DFT results

La3Pd [Pnma], (100) surface plane, 7.2 Å thin film by PBEsol => workfunction 3.0 eV
Sc4Ir2Rh [R-3m], (0001) surface plane, 7.3 Å thin film by HSE06 => workfunction 2.8 eV
Fe3Ni7 [C2/m], (100) surface, 12.4 Å film by r2SCAN => workfunction 4.1 eV
YScPt2 [Fm-3m], (110) surface plane, 9.5 Å thin film by HSE06 => workfunction 3.3 eV
LaPtBN [P4/nmm], (100) surface, 9.5 Å film by HSE06 => workfunction 3.0 eV
SrPd2Al [Pmmn], (010) surface plane, 6.9 Å thin film by LDA => workfunction 3.5 eV
MgIrZn, slab model of the (110) surface, approx. thickness 9 Å, Cd instead of the outermost Mg by HSE06 => workfunction 4.5 eV
RuRh3 [P63/mmc], (0001) surface, 4.3 Å film by rev-vdW-DF2 => workfunction 5.5 eV
VPd [P4/nmm], (001) surface plane, 11.9 Å thin film by HSE06 => workfunction 5.0 eV
FePd2Zn, (110) film, about 8 Å thick, with In for the outermost Zn by r2SCAN => workfunction 4.5 eV
PdCo2Ge2 [P4/mbm], (100) surface plane, 10.2 Å thin film by LDA => workfunction 4.9 eV
CaLaS2 [P4/mmm], (110) surface plane, 17.2 Å thin film by PBEsol => workfunction 2.2 eV
LaCu2 [I41/amd], (110) surface plane, 12.7 Å thin film by r2SCAN => workfunction 3.1 eV
PdAg5 [Cmmm], (100) surface plane, 8.1 Å thin film by HSE12 => workfunction 4.3 eV
BaAg3In, slab model of the (100) surface, approx. thickness 8 Å, Zn instead of the outermost Ag by PBEsol => workfunction 3.4 eV
Ca2Pd6Sn [P-3m1], (0001) surface plane, 11.9 Å thin film by PBEsol => workfunction 4.7 eV